SnS-type monolayer of Ge2SSe (Ge and S above, Ge and Se below), uniform polarization reversal at fixed lattice by r2SCAN meta-GGA (remark: not checked against measurements; the gap closes away from the polar form, so it's sensitive to the k-mesh) → polarization switching barrier 689.68 meV per 4-atom cell
Janus monolayer SnSiSe2 of SnS type with Si–Se in the top sublayer and Sn–Se in the bottom sublayer, uniform polarization reversal at fixed lattice by r2SCAN+rVV10 (remark: not checked against measurements; the gap closes away from the polar form, so it's sensitive to the k-mesh) → polarization switching barrier 620.10 meV per 4-atom cell
SnS-type monolayer of Sn2SSe (Sn and S above, Sn and Se below), uniform polarization reversal at fixed lattice by r2SCAN+rVV10 (remark: not checked against measurements) → polarization switching barrier 117.92 meV per 4-atom cell